Calculations on a surface F atom (bonded to 2 Hf; 0.3 Å below the adsorbate-free surface's top heavy atom; one of 3 alike) beside intact adsorbed SiMe3(NMe2) on fluorinated m-HfO₂(1̄11) at a coverage of 18.3 F atoms nm⁻² (coverage 0.76 per nm²) with HSE06 ΔSCF on r2SCAN+rVV10 geometries (remark: its lab check passed, but had no case like this; the surface is metastable, as it has a lower form; a bond of the surface opens) yield a F 1s BE (vs. E_vac of the adsorbate-free surface, one-point calibration to experiment) of 692.71 eV.
Calculations on a surface F atom (bonded to Al, and to Ga of the adsorbate; 0.5 Å below the adsorbate-free surface's top heavy atom) beside reacted GaMe3 (split into C2H6Ga (on F) and CH3 (on Al)) on amorphous Al2O3 with 7.2 F per nm² (coverage 0.90 per nm²) with r2SCAN ΔSCF on r2SCAN+rVV10 geometries (remark: its lab check passed, but had no case like this; one small patch, and a learned potential made the glass; the surface is metastable, as it has a lower form; other products may be lower) yield a F 1s BE (vs. E_vac of the adsorbate-free surface, one-point calibration to experiment) of 692.95 eV.